{"compound": "Mg3HgS2Te2", "space_group": "P3m1, no. 156", "system": "(11-20) facet, 10.8 Å slab", "method": "WC", "electron affinity [eV]": 3.76}
{"compound": "N-phase sodium niobate", "system": "(11-20) facet, 8.2 Å slab", "method": "PBE", "ionization potential [eV]": 6.54}